r2SCAN predicts that monoclinic Cu2Ag3Co in C2/m (remark: without LO-TO splitting) has a highest optical phonon frequency at Γ of 229 cm-1. PET-OMAD-S (machine-learned potential) gives tetragonal ordered Ta0.25Nb0.75Ru in P4/mmm (remark: without LO-TO splitting) a highest optical phonon frequency at Γ of 235 cm-1.